Formula & Space group & Theory & States at the Fermi level [per eV per atom] \\
\hline
CaNiAuSi2 & No. 119 & r²SCAN & 0.50 \\
MgPd5Si2 & No. 71 & r²SCAN & 0.31 \\
Ru3Al2Sn & No. 123 & r²SCAN & 0.70 \\
BaRh2Sn & No. 59 & r²SCAN & 0.64 \\
PdPtBi4 & P21/c & r²SCAN+rVV10 & 0.32 \\
YSc2MgGa4 & No. 166 & r²SCAN & 0.50 \\
LiYPb2 & P4/mmm & r²SCAN & 0.39 \\
WCr4Ru & No. 216 & r²SCAN & 0.83 \\
TiBiSb & No. 46 & r²SCAN & 0.27 \\
MnRuSn4 & I4/mcm & r²SCAN & 0.11 \\
Y3CoIn3Ge2 & No. 189 & r²SCAN & 0.24 \\
Ba3Zn5 & No. 194 & r²SCAN & 0.67 \\
Pt8Ga2Sb & No. 12 & r²SCAN & 0.46 \\
PtInSb & No. 216 & r²SCAN & 0.30 \\
IrPdZnSn & I-4m2 & r²SCAN & 0.31 \\
Hf2Cu5Zn5 & Pmmm & r²SCAN & 0.30 \\